[DFT (r2SCAN)] Mn6Co5Rh (space group Immm, orthorhombic): E_f = -0.15 eV/atom
[r2SCAN + spin-orbit coupling] Tl3(B12H12)Cl (space group R-3m, rhombohedral): hole-band spin splitting = 0.00 meV, spin-splitting coefficient αVB = 0.00 eV Å, conduction-band spin splitting = 0.00 meV, conduction-band spin-splitting coefficient α = 0.00 eV Å
[DFT (r2SCAN)] Ni5ZnGa2 (space group Cmmm, orthorhombic): average Bader volume per Ni atom = 11.5 Å^3, average Bader volume per Zn atom = 10.9 Å^3, average Bader volume per Ga atom = 11.4 Å^3
[r2SCAN+U] Sr2InWO6 (space group P21/c, monoclinic): mean net atomic charge of Sr from Bader analysis = 1.63 e, mean net atomic charge of In from Bader analysis = 1.98 e, mean net atomic charge of W from Bader analysis = 2.86 e, mean net atomic charge of O from Bader analysis = -1.35 e